Calculated properties

Crystal; Symmetry; System; Method; Remark; Aluminum-27 A-tensor principal value closest to zero [MHz]; Intermediate-magnitude principal value of the ²⁷Al hyperfine tensor [MHz]; Largest-magnitude principal value of the ²⁷Al hyperfine tensor [MHz]
α-Al2O3; R-3c; vacancy of Al, charge -2, spin 1/2, about C1 symmetry, nucleus: Al with 6 O at 1.86 to 1.94 Å, 1.89 Å from the atom with the most spin; HSE06; the isotropic part lacks core polarization; -17.3; -20.5; -20.8